First-principles data

HSE06 on r²SCAN geometries predicts that an In atom (bonded to 5 O; 2.78 Å from the defect) at interstitial H (charge -1; as H on metal; nearest metals Zn at 1.7 Å, In at 1.8 Å, Zn at 2.8 Å, In at 2.8 Å and Ga at 2.9 Å) in InGaZnO4 (amorphous) (remark: such values missed their lab check, which had only other elements; a learned potential made the glass; usually not the lowest form at this charge) has a quadrupole coupling C_Q of ¹¹⁵In of 260 MHz.